Computed values

1. the gas-phase ligand exchange RhH(CO)4 + In(CH3)3 → Rh(CH3)(CO)4 + InH(CH3)2: transition-state theory with Eckart tunneling on PW6B95-D3(BJ)//ωB97X-D3(BJ) (remark: not checked against measurements; a far lower saddle may exist) log₁₀ of the second-order rate constant (cm³ molecule⁻¹ s⁻¹) in the infinite-pressure limit at 100 °C -38.3, log₁₀ of the second-order rate constant (cm³ molecule⁻¹ s⁻¹) in the infinite-pressure limit at 200 °C -33.5, log₁₀ of the second-order rate constant (cm³ molecule⁻¹ s⁻¹) in the infinite-pressure limit at 300 °C -30.3, log₁₀ of the second-order rate constant (cm³ molecule⁻¹ s⁻¹) in the infinite-pressure limit at 400 °C -28.1
2. reaction Ir(C2H4)2(acac)* + O* → Ir(CH3C(O)CHC(CH2)O)(C2H4)2* + OH* on Ir(100), acac: acetylacetonate: harmonic transition-state theory on RPBE//rev-vdW-DF2 log10 of the forward rate constant in s⁻¹ at 200 °C, per site at unit coverages 4.2, log10 of the forward rate constant in s⁻¹ at 300 °C, per site at unit coverages 5.5, log10 of the forward rate constant in s⁻¹ at 400 °C, per site at unit coverages 6.4
3. clean 2×1-reconstructed Si(001) surface, band of the Si-Cl stretch of Cl bonded to Si (one mode per cell) at the reacting site after the step SiH3Cl(g) → SiH2Cl* + H* (at neighbouring atoms of two dimers in one row (bare Si and bare Ge)), 2.4 nm² surface cell: rev-vdW-DF2 (remark: not checked against measurements; the product may have lower forms) IR band intensity per simulation cell (electric field along the surface normal) 14 km/mol
4. BN in F-43m, Be on B's site next to a vacancy of N, charge -1, spin 1/2, about Cs symmetry, nucleus: B with 4 N at 1.54 to 1.57 Å, 2.48 Å from the atom with the most spin, mean of 2 alike: HSE06 (remark: in a test radical the isotropic part was over 25% off the all-electron value) boron-11 hyperfine tensor eigenvalue closest to zero 16.1 MHz, intermediate-magnitude principal value of the ¹¹B hyperfine tensor 16.7 MHz, principal ¹¹B hyperfine coupling constant with the largest absolute value 21.8 MHz, part of the ¹¹B hyperfine constant a_iso due to core-electron spin polarization -1.42 MHz
5. polar o-phase (Pca21) Hf0.5Zr0.5O2 (001) layer between two grounded Si-terminated CoSi2 (001) contacts, 8 cation planes thick, ordered alloy, fluorite-type CoSi2 strained to fit the film, abrupt single-domain model, polarization counted from cubic fluorite, with 1/2 F added for each outermost cation at its top interface, polarized away from the top interface: r2SCAN+rVV10 (remark: not checked against measurements; the electrode is strained by up to 5.1%; an electrode reconstructed) internal electric field along the film normal (positive along the polarization) 0.1 MV/cm
6. aqueous cleavage of the Si-O bond of Si(OH)3-OPO(OH)2 (a cluster model of phosphosilicate glass) by OH⁻ with N(CH3)4⁺, explicit solvation by 3 extra waters, 1 molar etchant in preassociated form, associative channel: ωB97M-V/SMD//B3LYP-D4 (remark: this method missed its lab check) reactant-complex free energy at 25 °C, referenced to the free reactants -103.3 kJ/mol, free energy of TS1 (Si–O formation with H transfer) relative to the isolated reactants at 25 °C -52.4 kJ/mol, G(adduct intermediate) − G(separated reactants) at 25 °C -63.5 kJ/mol, Gibbs free energy change ΔG on going from the separated reactants to the second TS (Si–O scission) at 25 °C -55.1 kJ/mol, free energy of the product complex with respect to the isolated reactants at 25 °C -98.2 kJ/mol
7. initially clean W(110) with 4.7 H atoms added per nm², recoil ejection of WH from the surface, outward normal recoil on the WH moiety as a whole, bridging ligands shared with neighbours included, surface coordination 10 W-W/1 W-H/2 H-W, W 1.11 Å down from the highest atom, 0.85 nm² surface cell, 0 K, 11.4 eV, one trajectory: r2SCAN molecular dynamics ejection angle from the surface normal as the W clears the surface 29 °, in-plane kinetic energy of W on leaving the surface 0.15 eV, instantaneous kinetic energy of the substrate atoms as the W breaks clear 0.47 eV, maximum slab-atom displacement d_max as the W clears the surface 0.36 angstrom
8. single Br atom on a pristine freestanding 1H-WS2 monolayer: r2SCAN+rVV10 (remark: r2SCAN+rVV10 missed the one such barrier measured; bonds of the sheet break open; new bonds form within the sheet) energy at the translocation transition state referenced to the gas-phase atom 9.15 eV, relative energy at the transition state for passing through the sheet (reference ½ Br2) 10.31 eV